DFT results

Crystal	Space group	System	Functional	Remark	Result
GeSi$_3$	P-4m2, no. 115	-	GGA-PBEsol	-	unit-cell parameter a 3.878 Å; c 5.482 Å; crystallographic density D$_x$ 3.160 g/cm3; ⟨d$_{NN}$⟩ 2.366 Å
SnSi$_3$O$_8$	P2/m, no. 10	+3.6% shear deformation between [010] and [100]	GGA-PBEsol	-	⟨d$_{NN}$⟩ 1.806 Å; minimum first-shell distance around Sn 1.977 Å; maximum distance from Sn to its first-shell neighbors 2.078 Å
WGa2B2	Imm2	-	GGA-PBE	doubtful	N(E) within ~0.2 eV of E$_F$ 0.073 states/eV per atom
AgVP$_2$	R-3m, no. 166	-	vdW-DF-C09	-	mean atomic volume 15.1 Å3/atom
KLaTi2O6	I-42m	+0.8% biaxial strain in the (001) plane	GGA-PBE	-	strain energy 1.300 meV atom⁻¹; average in-plane stress (tensile positive) 2.379 GPa
zb-manganese monoarsenide	-	-	MS2	doubtful: it includes the strain energy of another functional's geometry	energy per atom referenced to the Pnma structure 458.7 meV atom⁻¹
zirconium nitride bromide	-	2D form, under an in-plane biaxial strain of -1%	DFT-LDA	-	lowest q = 0 optical phonon frequency ν$_{opt}$ (minus sign if imaginary) 39.45 cm^-1
ThAl4C4	I4/m	-	PET-OMat-S (machine-learned potential)	-	B$_0$ 155 GPa
In$_6$AlAs$_4$Sb$_3$	Imm2, no. 44	-0.5% isotropic strain within the (001) plane	DFT-LDA	-	unit-cell parameter a 4.348 Å; lattice constant b 4.362 Å; c 43.10 Å; crystallographic density D$_x$ 5.611 g/cm3; ⟨d$_{NN}$⟩ 2.641 Å; minimum first-shell distance around In 2.626 Å
Mg2CdZnO4	Pmm2	-	PBE+D3(BJ)	-	m$_e$* 0.24 m0
InBAsSb	Pmm2, no. 25	-	PET-OMat-S (machine-learned potential)	doubtful: it relaxed to a cell whose proportions differ from the given one's by over 8%	G$_{VRH}$ 14.41 GPa; polycrystalline Young's modulus (Hill) 39.99 GPa
HfV$_3$Si$_8$	Amm2, no. 38	[001] axis strained uniaxially by -1.5%	GGA-PBE	-	mean atomic volume 13.9 Å3/atom